Computed values

Ge1 N2 Sr6 in C2/m, (110) slab, 9.5-Å-thick slab by HSE12s => E_vac − EF 2.43 eV
Mg2CdHgTeSe3 in P1 by r2SCAN => calculated band gap 1.50 eV
Mg1 Sn1 Te4 Tl2 in I-42m, substitutional Sb impurity at the Sn site, 1 out of 4 by r2SCAN => total magnetization of the cell 1 Bohr magnetons, largest local spin magnetic moment μ_spin 0.131 Bohr magnetons
Ga3B2P3Sb2 in R3m, (11-20) surface, 3.8 Å film by r2SCAN+SOC => conduction band minimum below the vacuum level 3.91 eV
Ra1 S2 in C2/c by mTASK (remark: doubtful) => effective mass of electrons 0.49 m_0
At6 Cs2 Po1 in Fm-3m by PBEsol (remark: without LO-TO splitting) => highest optical phonon frequency at Γ 121 cm-1
Co1 Mn1 Ni2 Pt2 in P2/m, (001) slab, 19.0-Å-thick slab by PBEsol => surface energy per unit area 1.66 J/m²
C5 Hf2 Zr3 in C2/m, substitutional B impurity at the C site (next to 4 Hf and 2 Zr), 1 out of 15 by r2SCAN => near-Fermi-level density of states (DOS, window half-width ≈ 0.4 eV) 0.164 states/eV per atom
HfCuZn in P-6m2, (11-20) surface, 12.8 Å film by HSE06 (remark: doubtful: it includes the strain energy of another functional's geometry) => surface energy per unit area 1.78 J/m²
Sn3Si5Ge8 in Pm, Ga substituting for Si (site 3 of 5), 1 in 10 by PBEsol => calculated energy separation between the highest filled and lowest empty states 0.000 eV
Co2 Ni3 Pt2 in C2/m, (100) slab, 8.0-Å-thick slab by PBEsol => E_vac − EF 4.76 eV
NiCr2TiO6 in R3 by r2SCAN => length of lattice vector a 4.988 Å, unit-cell parameter c 13.66 Å